Calculated properties

| compound | case | theory | remark | result |
|---|---|---|---|---|
| bare Mo(110) surface | reaction MoO2Cl2 → MoO2Cl* + Cl* at a full inhibitor layer of diethyl sulfide (bound by Et2S → C2H5S* + C2H5*; 2.6 per nm²), 1.54 nm² supercell | rev-vdW-DF2//r²SCAN+rVV10 | not checked against measurements; the inhibitors move aside, over an unknown barrier | reaction energy (from the separated reactants to the adsorbed products) -2.93 eV |
| bare Ru(0001) surface | reaction C2H5S* → C2H4 + SH* at a full inhibitor layer of ethanethiol (bound by EtSH → C2H5S* + ½ H2; 6.3 per nm²), 1.57 nm² supercell | rev-vdW-DF2//r²SCAN+rVV10 | r2SCAN+rVV10 missed its lab check on layers' densities and losses | reaction energy (to the adsorbed products) 1.10 eV; reaction energy (to the separated products) 1.33 eV; desorption energy of the gaseous product 0.23 eV |